Within r²SCAN on r²SCAN+rVV10 geometries, a surface Ru atom (bonded to 9 Ru, and to O of the adsorbate; 0.1 Å above the adsorbate-free surface's top heavy atom; one of 3 alike) beside the adsorbed product of the step RuO4 → RuO3* + O* on bare Ru(0001) (coverage 0.99 per nm²) (remark: the product may have lower forms) is found to have a Bader charge of Ru (ground state) of 0.23 e, a Bader charge of Ru (with the core hole, counting its charge) of -0.07 e and a range of the initial-state Ru 3d5/2 shifts over the like atoms (highest less lowest) of 0.05 eV.

Within r²SCAN on r²SCAN+rVV10 geometries, a surface Ru atom (bonded to 6 Al and 4 Ru, and to 2 F of the adsorbate; 0.1 Å above the adsorbate-free surface's top heavy atom) beside reacted CF3 (split into CF (on Ru) and 2 × F (on Al and Ru)) on clean RuAl(110) surface (coverage 1.00 per nm²) (remark: other products may be lower) is found to have a Bader charge of Ru (ground state) of -1.21 e and a Bader charge of Ru (with the core hole, counting its charge) of -1.11 e.